{"formula": "polar orthorhombic (Pca21) ZrO2 with Dy on 6.25% of the cation sites and compensating vacancies on 1.56% of the O sites", "case": "stress-free, one quasi-random Zr30Dy2O63 cell, uniform polarization reversal through the tetragonal structure", "xc": "LDA", "remark": "the same calculation in r2SCAN+rVV10 missed its lab check; real films switch at far lower fields", "homogeneous-switching coercive field from the path's steepest slope, forward [MV/cm]": 8.5, "intrinsic E_c from the steepest slope of the path (backward) [MV/cm]": 7.9}
{"formula": "gallium- and scandium-doped Pca2_1 Hf0.5Zr0.5O2 with the two dopants on 3.12% and 3.12% of the cation sites respectively and 1.56% of the O sites vacant for charge compensation", "case": "stress-free, one quasi-random Hf15Zr15GaScO63 cell, uniform polarization reversal with oxygen crossing the cation planes, through Pbcm", "xc": "r2SCAN", "remark": "the same calculation in r2SCAN+rVV10 missed its lab check; real films switch at far lower fields", "homogeneous-switching coercive field from the path's steepest slope, forward [MV/cm]": 15.8, "intrinsic E_c from the steepest slope of the path (backward) [MV/cm]": 15.9}
{"formula": "w-Al0.67Sc0.33N:Ga with Ga at 50% of cation sites", "case": "stress-free, one quasi-random Ga24Sc16Al8N48 cell, uniform polarization reversal through the layered hexagonal structure", "xc": "LDA", "remark": "the same calculation in r2SCAN+rVV10 missed its lab check; real films switch at far lower fields", "homogeneous-switching coercive field from the path's steepest slope, forward [MV/cm]": 16.5, "intrinsic E_c from the steepest slope of the path (backward) [MV/cm]": 16.5}
{"formula": "polar o-HfO2 with 6.25% of the cations replaced by Ti", "case": "(001) film at -2% biaxial strain, one quasi-random Hf30Ti2O64 cell, uniform polarization reversal through the tetragonal structure", "xc": "PBEsol", "remark": "the same calculation in r2SCAN+rVV10 missed its lab check; real films switch at far lower fields", "homogeneous-switching coercive field from the path's steepest slope, forward [MV/cm]": 20.0, "intrinsic E_c from the steepest slope of the path (backward) [MV/cm]": 20.2}
{"formula": "w-GaN:Y with Y at 33.3% of cation sites", "case": "stress-free, one quasi-random Ga32Y16N48 cell, uniform polarization reversal through the layered hexagonal structure", "xc": "PBEsol", "remark": "the same calculation in r2SCAN+rVV10 missed its lab check; real films switch at far lower fields", "homogeneous-switching coercive field from the path's steepest slope, forward [MV/cm]": 20.8, "intrinsic E_c from the steepest slope of the path (backward) [MV/cm]": 21.2}
{"formula": "wurtzite-type AlN with magnesium substituted on 12.5% and molybdenum on 4.17% of the cation sites", "case": "stress-free, one quasi-random Al40Mg6Mo2N48 cell, uniform polarization reversal through the layered hexagonal structure", "xc": "r2SCAN+rVV10", "remark": "this method missed its lab check; real films switch at far lower fields", "homogeneous-switching coercive field from the path's steepest slope, forward [MV/cm]": 20.0, "intrinsic E_c from the steepest slope of the path (backward) [MV/cm]": 20.8}
{"formula": "wurtzite-type GaN with calcium substituted on 12.5% and titanium on 12.5% of the cation sites", "case": "stress-free, one quasi-random Ga36Ca6Ti6N48 cell, uniform polarization reversal through the layered hexagonal structure", "xc": "PBEsol", "remark": "the same calculation in r2SCAN+rVV10 missed its lab check; real films switch at far lower fields", "homogeneous-switching coercive field from the path's steepest slope, forward [MV/cm]": 26.8, "intrinsic E_c from the steepest slope of the path (backward) [MV/cm]": 26.8}
{"formula": "polar orthorhombic (Pca21) HfO2 with Zr on 75% of the cation sites, with the dopants filling adjacent cation planes in turn, normal to the polar phase's b axis", "case": "stress-free, Zr24Hf8O64 cell, uniform polarization reversal with the polar and spacer layers swapping roles", "xc": "r2SCAN", "remark": "the same calculation in r2SCAN+rVV10 missed its lab check; another path to the same state is lower; real films switch at far lower fields", "homogeneous-switching coercive field from the path's steepest slope, forward [MV/cm]": 14.0, "intrinsic E_c from the steepest slope of the path (backward) [MV/cm]": 14.1}
{"formula": "polar orthorhombic (Pca2_1) ZrO2, Mo on 12.5% of cation sites, compensating cation vacancies on 6.25% of cation sites", "case": "stress-free, one quasi-random Zr26Mo4O64 cell, uniform polarization reversal with oxygen crossing the cation planes, through Pbcm", "xc": "PBEsol", "remark": "the same calculation in r2SCAN+rVV10 missed its lab check; real films switch at far lower fields", "homogeneous-switching coercive field from the path's steepest slope, forward [MV/cm]": 25.0, "intrinsic E_c from the steepest slope of the path (backward) [MV/cm]": 20.0}
{"formula": "wurtzite-type AlN with calcium substituted on 8.33% and zirconium on 8.33% of the cation sites", "case": "stress-free, one quasi-random Al40Ca4Zr4N48 cell, uniform polarization reversal through the layered hexagonal structure", "xc": "r2SCAN+rVV10", "remark": "this method missed its lab check; real films switch at far lower fields", "homogeneous-switching coercive field from the path's steepest slope, forward [MV/cm]": 24.2, "intrinsic E_c from the steepest slope of the path (backward) [MV/cm]": 22.4}
{"formula": "magnesium-doped ZrO2 in the polar Pca2_1 phase, Mg on 3.12% of cation sites with compensating V_O on 1.56% of O sites", "case": "(111) film at -2% biaxial strain, one quasi-random Zr31MgO63 cell, uniform polarization reversal through the tetragonal structure", "xc": "PBEsol", "remark": "the same calculation in r2SCAN+rVV10 missed its lab check; probably an upper bound; real films switch at far lower fields", "homogeneous-switching coercive field from the path's steepest slope, forward [MV/cm]": 7.2, "intrinsic E_c from the steepest slope of the path (backward) [MV/cm]": 5.4}
{"formula": "polar orthorhombic (Pca21) ZrO2 with Lu on 6.25% of the cation sites and compensating vacancies on 1.56% of the O sites", "case": "stress-free, one quasi-random Zr30Lu2O63 cell, uniform polarization reversal with the polar and spacer layers swapping roles", "xc": "PBEsol", "remark": "the same calculation in r2SCAN+rVV10 missed its lab check; real films switch at far lower fields", "homogeneous-switching coercive field from the path's steepest slope, forward [MV/cm]": 7.7, "intrinsic E_c from the steepest slope of the path (backward) [MV/cm]": 6.5}
{"formula": "polar orthorhombic (Pca21) Hf0.5Zr0.5O2 with La on 6.25% of the cation sites and compensating vacancies on 1.56% of the O sites", "case": "(001) film at -2% biaxial strain, one quasi-random Hf15Zr15La2O63 cell, uniform polarization reversal with oxygen crossing the cation planes, through Pbcm", "xc": "r2SCAN+rVV10", "remark": "this method missed its lab check; real films switch at far lower fields", "homogeneous-switching coercive field from the path's steepest slope, forward [MV/cm]": 17.6, "intrinsic E_c from the steepest slope of the path (backward) [MV/cm]": 15.8}
{"formula": "yttrium- and silicon-doped Pca2_1 ZrO2 with the two dopants on 12.5% and 6.25% of the cation sites respectively and 3.12% of the O sites vacant for charge compensation", "case": "stress-free, one quasi-random Zr26Y4Si2O62 cell, uniform polarization reversal with oxygen crossing the cation planes, through Pbcm", "xc": "LDA", "remark": "the same calculation in r2SCAN+rVV10 missed its lab check; real films switch at far lower fields", "homogeneous-switching coercive field from the path's steepest slope, forward [MV/cm]": 18.6, "intrinsic E_c from the steepest slope of the path (backward) [MV/cm]": 22.8}
{"formula": "polar orthorhombic (Pca21) Hf0.5Zr0.5O2 with Ti on 6.25% of the cation sites", "case": "(111) film at -3% biaxial strain, one quasi-random Hf15Zr15Ti2O64 cell, uniform polarization reversal with oxygen crossing the cation planes, through Pbcm", "xc": "LDA", "remark": "the same calculation in r2SCAN+rVV10 missed its lab check; real films switch at far lower fields", "homogeneous-switching coercive field from the path's steepest slope, forward [MV/cm]": 14.8, "intrinsic E_c from the steepest slope of the path (backward) [MV/cm]": 13.6}
{"formula": "polar orthorhombic (Pca21) ZrO2 with Ga on 3.12% of the cation sites and F on 1.56% of the anion sites", "case": "stress-free, one quasi-random Zr31GaO63F cell, uniform polarization reversal through the tetragonal structure", "xc": "r2SCAN+rVV10", "remark": "this method missed its lab check; real films switch at far lower fields", "homogeneous-switching coercive field from the path's steepest slope, forward [MV/cm]": 9.0, "intrinsic E_c from the steepest slope of the path (backward) [MV/cm]": 7.7}